We ran PBEsol on H2TaNbO6 [R-3] and found that its lowest optical phonon at the zone centre (negative if imaginary) is -1417 cm⁻¹, its mean electronic relative permittivity is 7.292, its long-wavelength refractive index (mean over directions) is 2.700 and its birefringence (extraordinary less ordinary index) is -0.018.
We ran PBE on Al2GaScO6 [R3] (remark: without LO-TO splitting) and found that its highest zone-center phonon is 675 cm⁻¹.